At the r²SCAN level, Y<sub>2</sub>Pt<sub>3</sub>ZnAl<sub>4</sub> (P-4m2) shows a color coordinate L* of 81, a color coordinate a* of 2, a yellowness (b*) of 12 and a chroma (C*<sub>ab</sub>) of 12. At the r²SCAN level, BaAg<sub>3</sub>Sn<sub>2</sub> (C2/m) shows a color coordinate L* of 75, a color coordinate a* of 1, a yellowness (b*) of 1 and a chroma (C*<sub>ab</sub>) of 1. At the r²SCAN level, La<sub>2</sub>YMg<sub>3</sub> (P4/mmm) shows a color coordinate L* of 81, a color coordinate a* of 6, a yellowness (b*) of 0.00 and a chroma (C*<sub>ab</sub>) of 6. According to r²SCAN, HfNbAu6 (C2/m) has a color coordinate L* of 75, a color coordinate a* of 0.00, a yellowness (b*) of 5 and a chroma (C*<sub>ab</sub>) of 5. At the r²SCAN level, Ti6RhIr (Cmmm) shows a color coordinate L* of 81, a color coordinate a* of -1, a yellowness (b*) of 9 and a chroma (C*<sub>ab</sub>) of 9. At the r²SCAN level, Y<sub>3</sub>Mg<sub>4</sub>S<sub>8</sub> (C2/m) shows a color coordinate L* of 45, a color coordinate a* of -3, a yellowness (b*) of -5 and a chroma (C*<sub>ab</sub>) of 6. According to r²SCAN, Ca<sub>2</sub>MgIr<sub>3</sub> (P6<sub>3</sub>/mmc) has a color coordinate L* of 81, a color coordinate a* of 3, a yellowness (b*) of 3 and a chroma (C*<sub>ab</sub>) of 4. At the r²SCAN level, LaNiPdGa<sub>2</sub> (P4/nmm) shows a color coordinate L* of 79, a color coordinate a* of 1, a yellowness (b*) of 8 and a chroma (C*<sub>ab</sub>) of 8. At the r²SCAN level, Pd<sub>5</sub>CuAu<sub>6</sub> (Cmmm) shows a color coordinate L* of 82, a color coordinate a* of 1, a yellowness (b*) of 8 and a chroma (C*<sub>ab</sub>) of 8. At the r²SCAN level, HfZr2Ni4Ge4 (Immm) shows a color coordinate L* of 76, a color coordinate a* of 0.00, a yellowness (b*) of 1 and a chroma (C*<sub>ab</sub>) of 1. At the r²SCAN level, Hf<sub>2</sub>Pd<sub>3</sub> (C2/m) shows a color coordinate L* of 68, a color coordinate a* of 3, a yellowness (b*) of -1 and a chroma (C*<sub>ab</sub>) of 3. According to r²SCAN, Ti<sub>3</sub>NiC (Cmcm) has a color coordinate L* of 74, a color coordinate a* of 6, a yellowness (b*) of 3 and a chroma (C*<sub>ab</sub>) of 7. At the r²SCAN level, Ti<sub>3</sub>WN<sub>4</sub> (Pm-3m) shows a color coordinate L* of 93, a color coordinate a* of -2, a yellowness (b*) of 15 and a chroma (C*<sub>ab</sub>) of 15. According to r2SCAN+rVV10, PdIrSe<sub>4</sub> (P2/m) has a color coordinate L* of 79, a color coordinate a* of -1, a yellowness (b*) of 7 and a chroma (C*<sub>ab</sub>) of 7. According to r²SCAN, AgHf₄N₂ (Cmcm) has a color coordinate L* of 74, a color coordinate a* of 1, a yellowness (b*) of 1 and a chroma (C*<sub>ab</sub>) of 2. According to r²SCAN, Ba<sub>3</sub>Pd<sub>8</sub>Pt (R-3m) has a color coordinate L* of 77, a color coordinate a* of -1, a yellowness (b*) of 1 and a chroma (C*<sub>ab</sub>) of 1.